First-principles data

low-density non-crystalline InGaZnO4 (mass density 5.24 g/cm³), H atom (of a hydroxyl; nearest O at 0.967 and 2.72 Å; its O has In at 2.14 Å (which has 6 O), In at 2.17 Å (5 O)) at interstitial H (charge +1; as a hydroxyl; nearest metals In at 2.6 Å, In at 2.7 Å, Ga at 3.0 Å, Ga at 3.1 Å and Zn at 3.1 Å) by HSE06 on r²SCAN geometries (remark: such values missed their lab check, which had only other elements; a learned potential made the glass) => ²H C_Q 0.305 MHz, asymmetry parameter η of the electric field gradient tensor 0.01
methylated amorphous SiO2 (a model of SiOCH), with 2.8 Si-CH3 and 1.4 OH per nm², reaction OH* + CF3COOH → O2CCF3* + H2O, 1.45 nm² cell, gas at 10 Pa by transition-state theory on optB88-vdW//r²SCAN+rVV10 (remark: not checked against measurements; one patch of a glass that a learned potential made; the slab may have a lower form) => E_a,des of the gaseous product at 250 °C (Arrhenius) 0.30 eV, log10(k_des/s⁻¹) of the gaseous product at 250 °C 11.9